First-principles data

Task: estimate the HSE06 hybrid DFT result for V_O in amorphous In-Sn-O (In:Sn = 5:1 at. ratio) (O site coordinated to 4 In, mean of 10 sites) (remark: a learned potential made the glass; not checked against measurements).
Answer: minimum single-hop barrier for vacancy migration, q = +2 0.71 eV

Q: What does HSE06 (relaxed in HSE06) give for fluorine interstitial (F_i) in amorphous In-Ga oxide with In:Ga = 1:1 (mean of the values at the individual sites) (remark: a learned potential made the glass; not checked against measurements; a lower hop is often missed; one hop doesn't show how mobile it is)?
A: The lowest single-jump migration energy of F (charge -1) is 1.01 eV.

Task: estimate the HSE06 (relaxed in HSE06) result for chlorine interstitial in a-InGaZnO4 (mean of the values at the individual sites) (remark: a learned potential made the glass; not checked against measurements; a lower hop is often missed; one hop doesn't show how mobile it is).
Answer: lowest single-jump migration energy of Cl (charge -1) 1.21 eV

Task: estimate the HISS result for hydrogen interstitial (H_i) in amorphous Sn-Zn oxide with Sn:Zn = 1:1 (mean of the values at the individual sites) (remark: a learned potential made the glass; not checked against measurements).
Answer: lowest single-step proton hopping barrier between O atoms, charge state +1 0.80 eV

Task: estimate the HSE06 (relaxed in HSE06) result for H_i in a-InGaSnZnO (In:Ga:Sn:Zn = 2:1:1:2) (mean of the values at the individual sites) (remark: a learned potential made the glass; not checked against measurements; in r2SCAN it would probably ionise first at some sites).
Answer: minimum single-hop migration barrier of H among metal sites, q = -1 0.98 eV

Q: What does HSE06 hybrid DFT give for an O vacancy in amorphous In2O3 (in cells of 150 atoms) (mean over sites) (remark: a learned potential made the glass; not checked against measurements)?
A: The minimum single-hop barrier for vacancy migration, q = +2 is 0.59 eV.

Task: estimate the HSE06 (relaxed in HSE06) result for amorphous indium gallium zinc oxide (In:Ga:Zn = 3:2:1 in atomic ratio) with interstitial fluorine (mean of the values at the individual sites) (remark: a learned potential made the glass; not checked against measurements; a lower hop is often missed; one hop doesn't show how mobile it is).
Answer: lowest single-jump migration energy of F (charge -1) 0.97 eV

Task: estimate the HSE06 hybrid DFT result for interstitial H in amorphous In-Ga-Sn oxide (In:Ga:Sn = 4:1:1) (mean over sites) (remark: a learned potential made the glass; not checked against measurements; in r2SCAN it would probably ionise first at most sites).
Answer: minimum single-hop migration barrier of H among metal sites, q = -1 0.84 eV